DFT results

formula, symmetry, system, method, effective mass of electrons [mₑ]
monoclinic LiNaAs2Se4, "Cm, No. 8", 1 + 1 superlattice, AM05, 0.12
orthorhombic AlInAsP, "Pmm2, No. 25", -, DFT (PBEsol), 0.10